Computed values

Calculations on a LaRhGe3(1 0 0) slab (I4mm) (film 4.5 angstroms in thickness) with PBE (remark: doubtful) yield a density of states within about 0.2 eV of the Fermi level of 0.714 states/eV per atom.
With PBE, we obtain for the (001) surface of CoAl2 (I4/mmm) (12.4 Å film) a density of states within about 0.2 eV of the Fermi level of 0.782 states/eV per atom.
With WC, we obtain for an In(0001) slab (P6_3/mmc) (film 8.1 angstroms in thickness) a density of states within about 0.2 eV of the Fermi level of 0.512 states/eV per atom.
Calculations on a Th2Cu(1 0 1) slab (I4/mcm) (film 4.4 angstroms in thickness) with PBEsol yield a density of states within about 0.2 eV of the Fermi level of 1.257 states/eV per atom.
With PBE, we obtain for a Mn3Ge(0001) slab (P6_3/mmc) (film 8.3 angstroms in thickness) a density of states within about 0.2 eV of the Fermi level of 1.175 states/eV per atom, a spin polarisation near the Fermi level of -2.19 % and a largest spin moment on one atom of 2.493 μB.
With PBE, we obtain for an ordered Zr0.5Ti0.5Si(1 0 0) slab (Pmn2_1) (film 3.7 angstroms in thickness) a density of states within about 0.2 eV of the Fermi level of 0.735 states/eV per atom.
Calculations on LuAuGe (P6_3mc) with r²SCAN (remark: doubtful) yield a density of states within about 0.2 eV of the Fermi level of 0.102 states/eV per atom.
Calculations on the (11-20) surface of NiPt (R-3m) (8.0 Å film) with revPBE yield a density of states within about 0.2 eV of the Fermi level of 1.653 states/eV per atom, a spin polarisation near the Fermi level of -68.94 % and a largest spin moment on one atom of 0.971 μB.
Calculations on a ZrWTe8(1 0 0) slab (P422) (film 6.5 angstroms in thickness) with PBEsol yield a density of states within about 0.2 eV of the Fermi level of 0.743 states/eV per atom.
With LDA, we obtain for a Mn2FeSn(1 0 0) slab (Ama2) (film 4.2 angstroms in thickness) a density of states within about 0.2 eV of the Fermi level of 1.299 states/eV per atom, a spin polarisation near the Fermi level of -16.89 % and a largest spin moment on one atom of 3.062 μB.
Calculations on an ordered Hf0.5Ti0.5Si2(1 1 0) slab (F222) (film 4.2 angstroms in thickness) with AM05 yield a density of states within about 0.2 eV of the Fermi level of 0.438 states/eV per atom.
With RPBE, we obtain for PtPdGeSi (P21/m) a density of states within about 0.2 eV of the Fermi level of 0.262 states/eV per atom.
With PBEsol, we obtain for a CoCuAl(1 1 0) slab (F-43m) (film 7.9 angstroms in thickness) (remark: doubtful: the cells may differ in a second way, such as a distortion that only some of them made, so their differences needn't come from the stated change) a density of states within about 0.2 eV of the Fermi level of 0.890 states/eV per atom, a spin polarisation near the Fermi level of -36.63 % and a largest spin moment on one atom of 1.396 μB.
With LDA, we obtain for RuP (Pnma) a density of states within about 0.2 eV of the Fermi level of 0.529 states/eV per atom.
Calculations on TiNbO4 (Cmmm) with vdW-DF-cx yield a density of states within about 0.2 eV of the Fermi level of 0.559 states/eV per atom.
With PBEsol, we obtain for a CuZnSSe(11-20) slab (P3m1) (film 5.7 angstroms in thickness) a density of states within about 0.2 eV of the Fermi level of 0.791 states/eV per atom.